compound; case; theory; remark; change from the bulk in the spacing between cation layers 1 and 2 (counted from the polarization's positive face) [%]; change from the bulk in the spacing between cation layers 2 and 3 (counted from the polarization's positive face) [%]; change from the bulk in the spacing between cation layers 3 and 4 (counted from the polarization's positive face) [%]; change from the bulk in the spacing between cation layers 4 and 5 (counted from the polarization's positive face) [%]; change from the bulk in the spacing between cation layers 5 and 6 (counted from the polarization's positive face) [%]
a free-standing (001) film of 6 cation layers cut from polar orthorhombic (Pca21) HfO2; polar axis c, with 1 H2O taken up on each face per 26 Å² cell, faces named by its polarization as cut; r2SCAN+rVV10; "not checked against measurements; the film left that phase as it relaxed, and what it became depends on the search"; 3.7; 4.2; 4.1; 4.2; 2.9